DFT results

Crystal	Symmetry	Method	Result
La6YRh4	P1	DFT (r2SCAN)	Y-site V_zz -5.54 ×10²¹ V/m²; quadrupole asymmetry parameter for yttrium 0.64
CoHfLa	P4/nmm	DFT (r2SCAN)	La-site V_zz 9.26 ×10²¹ V/m²; quadrupole asymmetry parameter for lanthanum 0.00; La quadrupolar coupling constant C_Q (absolute value) 46.1 MHz; max. NQR freq. (La) 9.88 MHz; Hf-site V_zz 16.3 ×10²¹ V/m²; quadrupole asymmetry parameter for hafnium 0.00
InLi2SbI6	R-3	r2SCAN+rVV10	Li-site V_zz 0.00 ×10²¹ V/m²; In-site V_zz -2.25 ×10²¹ V/m²; quadrupole asymmetry parameter for indium 0.00; In quadrupolar coupling constant C_Q (absolute value) 41.9 MHz; max. NQR freq. (In) 6.99 MHz; Sb-site V_zz 1.05 ×10²¹ V/m²
CrInSr3O6	R-3c	r2SCAN+U	O-site V_zz -3.67 ×10²¹ V/m²; quadrupole asymmetry parameter for oxygen 0.64; O quadrupolar coupling constant C_Q (absolute value) 2.27 MHz; max. NQR freq. (O) 0.637 MHz
NbZr2Y	P4/mmm	DFT (r2SCAN)	Y-site V_zz -6.77 ×10²¹ V/m²; quadrupole asymmetry parameter for yttrium 0.00; Zr-site V_zz 6.29 ×10²¹ V/m²; quadrupole asymmetry parameter for zirconium 0.00; Zr quadrupolar coupling constant C_Q (absolute value) 26.8 MHz; max. NQR freq. (Zr) 8.03 MHz
CsSbO(OH)4	P-1	DFT (r2SCAN)	Cs-site V_zz 1.28 ×10²¹ V/m²; quadrupole asymmetry parameter for cesium 0.75; Cs quadrupolar coupling constant C_Q (absolute value) 0.106 MHz; max. NQR freq. (Cs) 0.021 MHz; Sb-site V_zz 5.17 ×10²¹ V/m²; quadrupole asymmetry parameter for antimony 0.87
SnCa2N2	Cmce	DFT (r2SCAN)	Sn-site V_zz 17.6 ×10²¹ V/m²; quadrupole asymmetry parameter for tin 0.37
CdGe5Br12	C2/m	r2SCAN+rVV10	Cd-site V_zz 0.45 ×10²¹ V/m²; quadrupole asymmetry parameter for cadmium 0.02
double perovskite ErNaCs2Cl6	-	r2SCAN+rVV10	Cs-site V_zz 0.00 ×10²¹ V/m²; Na-site V_zz 0.00 ×10²¹ V/m²; Er-site V_zz 0.00 ×10²¹ V/m²; Cl-site V_zz 3.40 ×10²¹ V/m²; quadrupole asymmetry parameter for chlorine 0.00; Cl quadrupolar coupling constant C_Q (absolute value) 6.72 MHz
MgTl2O4	Imma	DFT (r2SCAN)	Mg-site V_zz -0.37 ×10²¹ V/m²; quadrupole asymmetry parameter for magnesium 0.92; Mg quadrupolar coupling constant C_Q (absolute value) 1.77 MHz; max. NQR freq. (Mg) 0.475 MHz
BaSr6Ca5	Immm	DFT (r2SCAN)	Ba-site V_zz -1.72 ×10²¹ V/m²; quadrupole asymmetry parameter for barium 0.66; Ba quadrupolar coupling constant C_Q (absolute value) 9.80 MHz; max. NQR freq. (Ba) 5.25 MHz
AlCo6Hf5	Immm	DFT (r2SCAN)	Al-site V_zz -0.41 ×10²¹ V/m²; quadrupole asymmetry parameter for aluminum 0.62; Al quadrupolar coupling constant C_Q (absolute value) 1.44 MHz; max. NQR freq. (Al) 0.406 MHz
Ca2Pt3Ga4Si	P-4m2	DFT (r2SCAN)	Ca-site V_zz 1.74 ×10²¹ V/m²; quadrupole asymmetry parameter for calcium 0.24; Ca quadrupolar coupling constant C_Q (absolute value) 1.72 MHz; max. NQR freq. (Ca) 0.366 MHz; Si-site V_zz -3.64 ×10²¹ V/m²; quadrupole asymmetry parameter for silicon 0.00
YMg2Si2	P4/mmm	DFT (r2SCAN)	Y-site V_zz 0.97 ×10²¹ V/m²; quadrupole asymmetry parameter for yttrium 0.00; Mg-site V_zz 0.56 ×10²¹ V/m²; quadrupole asymmetry parameter for magnesium 0.25; Mg quadrupolar coupling constant C_Q (absolute value) 2.68 MHz; max. NQR freq. (Mg) 0.795 MHz
ZnCo6Y12	Im-3	DFT (r2SCAN)	Y-site V_zz -4.06 ×10²¹ V/m²; quadrupole asymmetry parameter for yttrium 0.73; Co-site V_zz 4.47 ×10²¹ V/m²; quadrupole asymmetry parameter for cobalt 0.98; Co quadrupolar coupling constant C_Q (absolute value) 45.4 MHz; max. NQR freq. (Co) 8.72 MHz
Ag2RbPSeS3	Cm	DFT (r2SCAN)	Rb-site V_zz 0.58 ×10²¹ V/m²; quadrupole asymmetry parameter for rubidium 0.99; Rb quadrupolar coupling constant C_Q (absolute value) 1.87 MHz; max. NQR freq. (Rb) 1.08 MHz; Ag-site V_zz 7.57 ×10²¹ V/m²; quadrupole asymmetry parameter for silver 0.22
NaH3	C2/m	r2SCAN+rVV10	Na-site V_zz 2.54 ×10²¹ V/m²; quadrupole asymmetry parameter for sodium 0.03; Na quadrupolar coupling constant C_Q (absolute value) 6.38 MHz; max. NQR freq. (Na) 3.19 MHz
PuAg2Na2Se4	C2/m	DFT (r2SCAN)	Na-site V_zz 0.59 ×10²¹ V/m²; quadrupole asymmetry parameter for sodium 0.32; Na quadrupolar coupling constant C_Q (absolute value) 1.49 MHz; max. NQR freq. (Na) 0.758 MHz; Ag-site V_zz 1.15 ×10²¹ V/m²; quadrupole asymmetry parameter for silver 0.66
CoTlCsCl4	P21/m	r2SCAN+U+rVV10	Co-site V_zz -0.55 ×10²¹ V/m²; quadrupole asymmetry parameter for cobalt 0.86; Co quadrupolar coupling constant C_Q (absolute value) 5.54 MHz; max. NQR freq. (Co) 1.09 MHz
ZnPt3Sr4	Pmm2	DFT (r2SCAN)	Zn-site V_zz -6.38 ×10²¹ V/m²; quadrupole asymmetry parameter for zinc 0.96; Zn quadrupolar coupling constant C_Q (absolute value) 18.8 MHz; max. NQR freq. (Zn) 5.01 MHz
HoAgS2	P43212	DFT (r2SCAN)	Ag-site V_zz -12.4 ×10²¹ V/m²; quadrupole asymmetry parameter for silver 0.46
LaPTe	P21/m	r2SCAN+rVV10	La-site V_zz -6.78 ×10²¹ V/m²; quadrupole asymmetry parameter for lanthanum 0.55; La quadrupolar coupling constant C_Q (absolute value) 33.8 MHz; max. NQR freq. (La) 7.00 MHz; P-site V_zz -12.0 ×10²¹ V/m²; quadrupole asymmetry parameter for phosphorus 0.93
BaMgSi	Pnma	DFT (r2SCAN)	Ba-site V_zz 9.72 ×10²¹ V/m²; quadrupole asymmetry parameter for barium 0.30; Ba quadrupolar coupling constant C_Q (absolute value) 55.5 MHz; max. NQR freq. (Ba) 28.1 MHz; Mg-site V_zz 0.73 ×10²¹ V/m²; quadrupole asymmetry parameter for magnesium 0.43
ScBi2O4F	P4/mmm	DFT (r2SCAN)	Bi-site V_zz -37.7 ×10²¹ V/m²; quadrupole asymmetry parameter for bismuth 0.00; Bi quadrupolar coupling constant C_Q (absolute value) 385 MHz; max. NQR freq. (Bi) 64.2 MHz; Sc-site V_zz -0.29 ×10²¹ V/m²; quadrupole asymmetry parameter for scandium 0.00